DFT results

According to r2SCAN+rVV10, Ca single atom + V_S(top) in free-standing 1T-HfS2 monolayer (where it lands from above) has a Bader charge of Ca of 1.43 e, a shortest Ca–S interatomic distance of 2.69 angstrom and a shortest Ca–Hf interatomic distance of 3.44 angstrom. According to r²SCAN, Ca migration by the vacancy mechanism in ScAl (Pm-3m) (starting from Ca on Al's site and a vacancy of Al, whose lowest pair has Ca moved to Sc's site) has a q_Bader(Ca) at the transition state of 1.08 e, a Ca magnetic moment at the saddle point of 0 Bohr magnetons, a defect relaxation volume in the saddle-point configuration of 29.1 Å³, a closest Ca-Sc contact in the saddle-point configuration of 3.01 angstrom and a closest Ca-Al contact in the saddle-point configuration of 3.24 angstrom.